Q: What does RPBE on r2SCAN geometries give for a single interstitial Ti atom in a-Ti42C17N41 (geometry-optimized from the largest cavities, site average) (remark: the same calculation in r2SCAN missed its lab check; a learned potential made the glass; single hops understate the barrier to diffusion)?
A: The saddle-point solution energy of the lowest-barrier hop vs. bulk Ti is -0.31 eV.

Task: estimate the PBEsol on r2SCAN geometries result for an extra Y atom in amorphous TiN (relaxed from the largest voids, mean over sites) (remark: the same calculation in r2SCAN missed its lab check; a learned potential made the glass; an estimate, as the glass settled further at some sites; single hops understate the barrier to diffusion).
Answer: saddle-point solution energy of the lowest-barrier hop vs. bulk Y 1.41 eV